DFT results

TiCrC2 (P63/mmc)
functional: LDA
N(E) within ~0.4 eV of EF: 0.247 states/eV per atom

Y3BiTe2 (C2/m), La substituting for Y (site 2 of 2), 1 in 15
functional: r2SCAN
N(E) within ~0.4 eV of EF: 0.460 states/eV per atom

rock-salt indium phosphide (Fm-3m), Ti_In center, 1 of 16 replaced
functional: r2SCAN
N(E) within ~0.4 eV of EF: 0.398 states/eV per atom

Hf3Si2 (P4/mbm)
functional: PBEsol
N(E) within ~0.4 eV of EF: 0.644 states/eV per atom

NbW2S3Se3 (P3m1), vanadium substituting for Nb, 1 of 4 replaced
functional: rVV10
N(E) within ~0.4 eV of EF: 0.230 states/eV per atom
spin polarisation near the Fermi level: -0.75 %
net μ_spin per cell: 2.281 Bohr magnetons
maximum spin magnetic moment on a single atom: 1.054 Bohr magnetons

3R-tantalum diselenide, Bi_Ta center, 25% Bi substitution
functional: r2SCAN
N(E) within ~0.4 eV of EF: 0.299 states/eV per atom

Au5CuBi (P4/mmm), Ag substituting for Cu, 1 in 4
functional: LDA
N(E) within ~0.4 eV of EF: 0.365 states/eV per atom

Zr3CN2 (P-6m2), Cl_C center, 1 of 6 replaced
functional: PBEsol
N(E) within ~0.4 eV of EF: 0.274 states/eV per atom

Pd8Si2S (P-1), V_Pd⁰ center (13-fold site), supercell of 33 atoms
functional: HSE06
N(E) within ~0.4 eV of EF: 0.301 states/eV per atom

Na2TcI6 (R-3), S_I center, 1 of 24 replaced
functional: HSE06
remark: doubtful: the cells may be in different spin or electronic states, so their differences needn't come from the stated change
N(E) within ~0.4 eV of EF: 0.366 states/eV per atom

LaPdSi (P63/mmc), As_Si center, 1 of 8 replaced
functional: HSE06
N(E) within ~0.4 eV of EF: 0.529 states/eV per atom

Hf3ZrRh2 (P4/mmm)
functional: vdW-DF3-opt1
N(E) within ~0.4 eV of EF: 0.855 states/eV per atom

La3HfSb5 (P63/mcm), Y_La center, 1 of 12 replaced
functional: HISS
N(E) within ~0.4 eV of EF: 0.241 states/eV per atom

CaLaZnIn (F-43m), Ga_In center, 1 of 8 replaced
functional: r2SCAN
N(E) within ~0.4 eV of EF: 0.538 states/eV per atom

Ta2NbWS8 (Pmm2), neutral Ta vacancy (site 2 of 2), 24-atom cell
functional: r2SCAN+D3(BJ)
N(E) within ~0.4 eV of EF: 0.484 states/eV per atom

Ag2ZnAlTe4 (I-4), In_Al center, 1 of 4 replaced
functional: PBEsol
N(E) within ~0.4 eV of EF: 0.486 states/eV per atom

β-MoB2 (R-3m), Co substituting for Mo, 1 in 8
functional: HSE06
N(E) within ~0.4 eV of EF: 0.208 states/eV per atom
spin polarisation near the Fermi level: -11.49 %
net μ_spin per cell: 2.954 Bohr magnetons
maximum spin magnetic moment on a single atom: 2.182 Bohr magnetons

La2Rh3Co2B4 (Fmmm), neutral B-on-Co antisite, 33-atom cell
functional: vdW-DF-cx
N(E) within ~0.4 eV of EF: 0.396 states/eV per atom

Ir8Al7Co (Fd-3m), long dopant–dopant distance
functional: HSE06
N(E) within ~0.4 eV of EF: 0.091 states/eV per atom
spin polarisation near the Fermi level: 7.45 %
net μ_spin per cell: 5.495 Bohr magnetons
maximum spin magnetic moment on a single atom: 2.387 Bohr magnetons

MoFe2Al (Fm-3m)
functional: MVS
remark: not the ground state; doubtful
N(E) within ~0.4 eV of EF: 0.938 states/eV per atom
spin polarisation near the Fermi level: -35.09 %
maximum spin magnetic moment on a single atom: 2.253 Bohr magnetons

LaGa3Al (I4mm)
functional: r2SCAN
N(E) within ~0.4 eV of EF: 0.362 states/eV per atom

Ga4N2AsSb (P-4m2), neutral Ga-on-As antisite, 32-atom cell
functional: r2SCAN
remark: doubtful
N(E) within ~0.4 eV of EF: 0.215 states/eV per atom

Mn2Pd3Au6 (C2/m)
functional: r2SCAN-L
N(E) within ~0.4 eV of EF: 0.368 states/eV per atom
spin polarisation near the Fermi level: -22.56 %
maximum spin magnetic moment on a single atom: 4.083 Bohr magnetons

BaAg6P2 (P4/mmm), K_Ba center, 1 of 4 replaced
functional: r2SCAN
N(E) within ~0.4 eV of EF: 0.291 states/eV per atom